Computed values

r2SCAN+U gives a La₃VO₅(OH)₃(121) slab [P2₁/m, #11] (terminated by H (out of VO₂H), with O (out of O₂H), OH (out of O₂H), 4 O, VO₂ (out of VO₂H) and 3 La beneath, from the bulk band edges) an ionization energy of 3.8 eV. hybrid DFT (HSE06) predicts that a BaCuP₂O₇(011̄) slab [P1̄, #2] (O-terminated, with O, Ba and CuPO₂ beneath, from the bulk band edges) has an ionization energy of 7.5 eV. DFT (r2SCAN) gives an Ag₂PdP₂O₇(110) slab [C2/c, #15] (terminated by O (out of 3 O), with O, AgP, O, 2 O (out of 3 O) and P beneath, from the bulk band edges) an ionization energy of 7.3 eV. DFT (r2SCAN) gives a CaZrGeO₅(110) slab [P1̄, #2] (terminated by 2 O, with O beneath, from the bulk band edges) an ionization energy of 7.3 eV.